First-principles data

Compound	Functional	Remark	Share of In atoms with coordination number 4 [%]	Share of In atoms with coordination number 5 [%]	Share of In atoms with coordination number 6 [%]	Share of In atoms with coordination number 7 [%]
amorphous In_3Al_1Zn_2O_x	DFT (r2SCAN)	a learned potential made the glass; not checked against measurements	3	47	48	2
amorphous In_4Ga_2Zn_3O_x	DFT (r2SCAN)	a learned potential made the glass	6	47	47	1
amorphous InGaZnO4 (cooled at 3 K/ps)	DFT (r2SCAN)	a learned potential made the glass	3	41	54	2
amorphous In_2Ga_1Zn_2O_x	DFT (r2SCAN)	a learned potential made the glass	7	46	46	1
amorphous indium zinc oxide with In:Zn = 1:2	DFT (r2SCAN)	a learned potential made the glass	3	45	51	1
amorphous indium magnesium oxide with In:Mg = 5:1	DFT (r2SCAN)	a learned potential made the glass; not checked against measurements	3	41	56	1
amorphous indium zinc oxide with In:Zn = 2:1	DFT (r2SCAN)	a learned potential made the glass	4	44	51	0